{"compound": "Bi₂Se₂Te", "system": "2D form, two layers, turned 180°, Se over Te", "method": "HSE06@PBE", "computed band gap Eg [eV]": 1.34}